Computed values

compound	case	functional	remark	result
dissociation of adsorbed CH₂CH₂N(CH₂)CH₂ into CH₂CHN(CH₂)CH₂* and H* on Al-terminated Ni₂Al₃(101̄1)	-	RPBE//rev-vdW-DF2	-	forward activation barrier from the adsorbed reactant 0.99 eV
sinoite (disilicon dinitride oxide)	interstitial Cr (Crᵢ), at the lowest point of the migration energy curve	DFT (PBEsol)	not checked against measurements	defect relaxation volume in charge state +1 at EF = E_VBM -5.2 Å³; relaxation volume of the defect with charge +1, electron chemical potential at the CBM 5.2 Å³
Si dangling bond with threefold C back-bonding near the nitrided SiO₂/4H-SiC interfaces on the polar c-plane faces	0.7 Å into the 4H-SiC from interface 1, the Si face, (0001), of 4H-SiC against nitrided SiO2, total charge 0, reaction: Si-H + HCl → Si-Cl + H2	hybrid DFT (HSE06)	one path at one site in one model; the products have a lower arrangement; not checked against measurements	final-state energy relative to the isolated neutral passivated site and gas-phase HCl 1.53 eV
gas-phase ligand-exchange reaction Sn(CH₃)₄ + SiH₂Cl₂ → Sn(CH₃)₃Cl + SiH₂ClCH₃	-	ωB97M-V//ωB97X-D3(BJ)	-	Eckart κ(T) for the highest transition state at T = 100 °C 1; Eckart κ(T) for the highest transition state at T = 200 °C 1; Eckart κ(T) for the highest transition state at T = 300 °C 1; Eckart κ(T) for the highest transition state at T = 400 °C 1